First-principles data

CCHCHCC on Rh(100) | rev-vdW-DF2 | d_min(C–Rh), adsorbate C to surface Rh: 2.02 angstrom | longest intra-adsorbate C-C bond length: 1.45 angstrom | C–H bond distance in the adsorbate: 1.09 angstrom